Task: estimate the r2SCAN+rVV10 result for the band of the rock of CH3 bonded to Si (the highest in wavenumber of 3 such; 3 modes per cell) at the reacting site after the step O-H* + SiMe3(NMe2) → O-SiMe3* + HNMe2 on hydroxylated m-HfO2(001) (7.6 μ-OH per nm²) (1.1 nm² cell) (remark: such values missed their lab check in r2SCAN+rVV10; the product may have lower forms).
Answer: mean harmonic wavenumber weighted by IR intensity 852 1/cm and harmonic frequency with H replaced by D 730 1/cm

Q: What does r2SCAN with semicore states give for a Ga atom (bonded to 5 O at 1.88 to 2.09 Å) in amorphous oxide with a metal composition of In:Ga:Zn = 3:1:2 (defect-free, quenched sample 1) (remark: such values missed their lab check; a learned potential made the glass)?
A: The gallium-71 quadrupolar coupling C_Q is -20.0 MHz.

Task: estimate the LAK ΔSCF on r2SCAN geometries result for an In atom (neighbours O at 2.10, 2.14, 2.15 and 2.18 Å; H at 1.98 Å; nearest metal Ga at 3.21 Å; 1.98 Å from the defect) at interstitial H (charge -1; as H on metal; nearest metals In at 2.0 Å, Ga at 2.1 Å, In at 2.2 Å, Ga at 2.6 Å and Ga at 3.0 Å) in amorphous oxide with a metal composition of In:Ga:Zn = 2:2:1 (remark: not checked against measurements; a learned potential made the glass; usually not the lowest form at this charge; without the cell's charged background, about 0.2 eV higher per unit of positive charge).
Answer: In 3d chemical shift in binding energy, referenced to the average of all In sites in the defect-free film -0.21 eV

Task: estimate the RPBE//rev-vdW-DF2 result for the reaction CpH* → (Cp)* + H* on Si-terminated TaSi2(10-12) (remark: not checked against measurements).
Answer: ΔE of reaction with adsorbates at infinite separation 0.08 eV

Task: estimate the DFT-r2SCAN result for a Ga atom (bonded to 4 O; 2.94 Å from the defect) at an O vacancy holding two H (charge +2; as one H on metal and a hydroxyl; the missing O was bonded to 1 In, 1 Ga and 1 Zn; nearest metals In at 2.0 Å, Ga at 2.0 Å, Zn at 2.5 Å, Zn at 2.9 Å and Ga at 2.9 Å) in amorphous InGaZnO4 (cooled at 3 K/ps) (remark: such values missed their lab check; a learned potential made the glass).
Answer: gallium-71 quadrupolar coupling C_Q 22.9 MHz and electric field gradient asymmetry parameter 0.82

Q: What does ωB97M-V//ωB97X-D3(BJ) give for the gas-phase ligand exchange Nb((CH3)3CN)(N(CH3)2)3 + SiH2Cl2 → Nb((CH3)3CN)(N(CH3)2)2Cl + SiH2ClN(CH3)2?
A: The Eckart tunnelling factor κ at 100 °C for the highest TS is 1, the Eckart tunnelling factor κ at 200 °C for the highest TS is 1, the Eckart tunnelling factor κ at 300 °C for the highest TS is 1 and the Eckart tunnelling factor κ at 400 °C for the highest TS is 1.

Q: What does CCSD(T)//ωB97X-D3(BJ) give for the gas-phase dissociation Ge(OMe) → Ge + OCH3 (remark: not checked against measurements; an atom's spin-orbit lowering may be too small)?
A: The ΔE_diss(0 K) is 3.70 eV.

Task: estimate the HSE06 on r2SCAN+rVV10 geometries result for (In,Ta)-codoped HfO2 in the non-polar Pbcn phase, with In on 6.25% and Ta on 6.25% of cation sites (stress-free, one quasi-random Hf28In2Ta2O64 cell) (remark: not checked against measurements).
Answer: relative energy with respect to the ferroelectric Pca2_1 phase -23.1 meV per formula unit

Q: What does ωB97M-V//ωB97X-D3(BJ) give for gaseous ZrHCl (name: chlorohydridozirconium)?
A: The positive-ion energy change on relaxing from the neutral's geometry is -0.18 eV and the energy of the optimised anion relative to the vertically formed anion is -0.13 eV.

Q: What does r2SCAN on r2SCAN+rVV10 geometries give for an F atom (bonded to W, and to Mo of the surface; one of 2 alike) of intact adsorbed WF6 on Mo(110)-(2×1) with 0.5 ML of O in threefold hollow sites (coverage 0.89 per nm²)?
A: The Bader effective charge of fluorine in the ground state is -0.69 e, the QTAIM charge of F in the presence of the core hole, including the hole's charge is -0.04 e, the screening electrons gained by the adsorbate with the core hole (Bader count, which overstates charge transfer) is 0.55 and the range of initial-state F 1s core-level shifts among like atoms (max − min) is 0.30 eV.

Task: estimate the DD-RSH-CAM result for an As interstitial (As_{i}) in orthorhombic Ta3N5 (remark: a lower state may be missing; a further charge may be stable; a charge may not be stable; this method missed its lab check).
Answer: lowest value of q among the stable charge states -1 e

Q: What does HSE06 (partly with r2SCAN force constants) + T-matrix and Boltzmann transport give for a Pt atom occupying a Si lattice site (PtSi) in 3C-SiC (charge +2, no free-carrier scattering) (remark: the same calculation in r2SCAN missed its lab check on dopants that give free carriers; the defect's scattering is probably a little low; rough, as it's largely extrapolated to long waves; from a small supercell, whose images affect the defect strongly)?
A: The phonon thermal conductivity at room temperature and a defect density of 1 × 10²¹ cm⁻³ is 44.7 W/mK.

Task: estimate the DD-r2SCAN result for a Hg atom occupying a Si lattice site (HgSi) in alpha-quartz SiO2 (net spin 0 μB at charge 0 and 1 μB at charge -1, in a metastable form at charge -1) (remark: a lower electronic state was found; one vibration describes it poorly; such values missed their lab check).
Answer: S (q = 0, from the q = -1 geometry) 66, effective phonon energy at charge 0, 0/-1 configuration coordinate 57 meV, S (q = -1, from the q = 0 geometry) 300 and effective phonon energy at charge -1, 0/-1 configuration coordinate 17 meV

Q: What does r2SCAN+rVV10 give for the reaction O(surface) + 2 HBr(g) → 2 Br(surface) + H2O(g) on rearranged bare (010) surface of β-Ga2O3 after bromine replaces 5.1 oxygen atoms per square nanometer in a ratio of 2 Br to one O (1.37 nm² cell) (remark: not checked against measurements; a rebuilt layer, which a real surface needn't reach)?
A: The mean reaction energy between zero coverage and this coverage is -2.04 eV and the incremental reaction energy, averaged from 2.9 per nm² up to this coverage is -1.19 eV.

Task: estimate the BEEF-vdW on rescaled rev-vdW-DF2 geometries result for the carbon atom adsorbed on the Si termination of NbSi2(10-12) (1.0 C atoms/nm², most stable site) (remark: the same calculation in rev-vdW-DF2 missed its lab check on pure metals).
Answer: adsorption energy of carbon with respect to gaseous CH4 less 2 H2 (negative values are exothermic) 1.89 eV

Task: estimate the rev-vdW-DF2 result for the reaction SiCl3OCH(CH3)2* → SiCl2OCH(CH3)2* + Cl* on Si-terminated C54-TiSi2(111) (remark: this method missed its lab check).
Answer: energy barrier for the surface reaction from the adsorbed initial state 0.70 eV and E_TS − E(gas-phase reactant) 0.12 eV